Calculated properties

W [Im-3m], C trapped at a vacancy, vacancies in equilibrium, under 1 bar each of CH4 and H2, if no compound forms
functional: r2SCAN+rVV10 on rescaled r2SCAN geometries
remark: not checked against measurements
log10 of the carbon solubility (atoms per host atom) at 100 °C: -53.6
log10 of the carbon solubility (atoms per host atom) at 400 °C: -27.1
log10 of the carbon solubility (atoms per host atom) at 800 °C: -14.5